Relaxed structures from a DFT study of these cases:
- Hf in place of one Si atom in the top plane of the Si/Ti-terminated Ti5Si3(0001) surface
- Hf in place of one Si atom 2.6 Å below the Si/Ti-terminated Ti5Si3(0001) surface
- Hf in place of one Si atom 5.1 Å below the Si/Ti-terminated Ti5Si3(0001) surface

They can include metastable forms, forms that only their symmetry keeps from distorting, and reference structures, such as a clean host or a free molecule. Many lattices were held, and may come from another functional. Learned potentials proposed many of the starting structures, and made any amorphous part.

A slab (1 Hf, 17 Si and 28 Ti atoms), relaxed in rev-vdW-DF2 with the first 16 atoms held:
46
Lattice="7.4436 0 0 -3.7218 6.4463 0 0 0 26.3" pbc="T T F"
Si 2.915 0 5.5
Ti 5.585 0 5.5
Ti 0.929 1.609 5.5
Si -1.458 2.524 5.5
Si 2.264 3.922 5.5
Ti -2.793 4.837 5.5
Ti 3.722 2.149 6.776
Ti 0 4.298 6.776
Ti 1.858 0 8.052
Si 4.529 0 8.052
Ti -0.929 1.609 8.052
Si 1.458 2.524 8.052
Si -2.264 3.922 8.052
Ti 2.793 4.837 8.052
Ti 3.722 2.149 9.328
Ti 0 4.298 9.328
Si 2.922 0.001 10.603
Ti 5.599 0.001 10.602
Ti 0.921 1.598 10.602
Si -1.463 2.533 10.605
Si 2.26 3.916 10.603
Ti -2.799 4.848 10.595
Ti 3.721 2.149 11.875
Ti 0 4.299 11.875
Ti 1.844 0.004 13.147
Si -2.265 3.924 13.15
Ti 2.796 4.851 13.147
Si 4.518 0.001 13.158
Ti -0.928 1.608 13.157
Si 1.462 2.534 13.158
Ti 3.739 2.156 14.431
Ti -0.015 4.286 14.431
Si 2.95 0.003 15.668
Ti 5.62 0.006 15.679
Ti 0.907 1.583 15.679
Si 2.244 3.893 15.668
Si -1.486 2.574 15.772
Ti -2.797 4.844 15.773
Ti 3.721 2.133 17.129
Ti 0.014 4.291 17.128
Ti 1.816 0.004 18.043
Ti -0.867 1.502 18.033
Ti 2.809 4.874 18.045
Si 1.462 2.513 18.303
Si 0.815 6.436 18.303
Hf -2.212 3.833 18.715

A slab (1 Hf, 17 Si and 28 Ti atoms), relaxed in rev-vdW-DF2 with the first 16 atoms held:
46
Lattice="7.4436 0 0 -3.7218 6.4463 0 0 0 26.3" pbc="T T F"
Si 2.915 0 5.5
Ti 5.585 0 5.5
Ti 0.929 1.609 5.5
Si -1.458 2.524 5.5
Si 2.264 3.922 5.5
Ti -2.793 4.837 5.5
Ti 3.722 2.149 6.776
Ti 0 4.298 6.776
Ti 1.858 0 8.052
Si 4.529 0 8.052
Ti -0.929 1.609 8.052
Si 1.458 2.524 8.052
Si -2.264 3.922 8.052
Ti 2.793 4.837 8.052
Ti 3.722 2.149 9.328
Ti 0 4.298 9.328
Si 2.917 0 10.592
Ti 5.583 0 10.634
Ti 0.917 1.597 10.586
Si -1.462 2.532 10.609
Si 2.26 3.915 10.609
Ti 4.639 4.849 10.587
Ti 3.726 2.136 11.87
Ti 0.004 4.31 11.87
Ti 1.79 0 13.104
Si 1.457 2.521 13.13
Si -2.265 3.925 13.131
Ti -0.932 1.614 13.154
Ti 2.79 4.832 13.155
Si 4.498 0 13.25
Ti 3.727 2.224 14.421
Ti 0.006 4.222 14.421
Ti 0.889 1.569 15.723
Si 5.953 2.567 15.732
Si 2.231 3.878 15.734
Ti 4.611 4.877 15.726
Ti 2.146 6.446 15.743
Hf 3.14 0 15.761
Ti 3.718 2.253 17.227
Ti -0.008 4.194 17.227
Ti 6.483 1.627 18.129
Ti 2.76 4.818 18.131
Ti 1.802 0 18.182
Si 4.502 -0.001 18.201
Si 1.423 2.479 18.391
Si 5.144 3.968 18.397

A slab (1 Hf, 17 Si and 28 Ti atoms), relaxed in rev-vdW-DF2 with the first 16 atoms held:
46
Lattice="7.4436 0 0 -3.7218 6.4463 0 0 0 26.3" pbc="T T F"
Si 2.915 0 5.5
Ti 5.585 0 5.5
Ti 0.929 1.609 5.5
Si -1.458 2.524 5.5
Si 2.264 3.922 5.5
Ti -2.793 4.837 5.5
Ti 3.722 2.149 6.776
Ti 0 4.298 6.776
Ti 1.858 0 8.052
Si 4.529 0 8.052
Ti -0.929 1.609 8.052
Si 1.458 2.524 8.052
Si -2.264 3.922 8.052
Ti 2.793 4.837 8.052
Ti 3.722 2.149 9.328
Ti 0 4.298 9.328
Ti -2.831 4.904 10.536
Si 2.915 0 10.598
Ti 5.585 0.004 10.599
Ti 0.926 1.612 10.599
Si 2.264 3.922 10.598
Si -1.479 2.562 10.708
Ti 3.668 2.102 11.879
Ti 0.067 4.321 11.879
Ti 1.831 0.025 13.206
Si 4.506 0 13.191
Ti -0.824 1.427 13.208
Si 1.468 2.544 13.192
Hf -2.203 3.815 13.218
Ti 2.784 4.873 13.207
Ti 3.663 2.09 14.518
Ti 0.08 4.319 14.518
Si -1.484 2.569 15.674
Ti 0.926 1.59 15.772
Si 2.254 3.889 15.801
Si -0.775 6.438 15.801
Ti 1.881 6.439 15.772
Ti -2.831 4.903 15.863
Ti 3.729 2.146 17.248
Ti -0.002 4.29 17.248
Ti -0.941 1.629 18.093
Ti 2.788 4.814 18.178
Ti -1.841 6.439 18.177
Si 4.572 0 18.359
Si 1.435 2.486 18.36
Si -2.274 3.938 18.402
